{"compound": "Ni₇Hf", "space_group": "P-6m2", "method": "DFT (r2SCAN)", "density ρ [g cm⁻³]": 10.57, "average nearest-neighbor distance ⟨dNN⟩ [angstrom]": 2.473, "cell parameter a [angstrom]": 5.096, "cell length c [angstrom]": 4.117, "mean bond length between the Hf site and its 12 nearest neighbours [angstrom]": 2.566}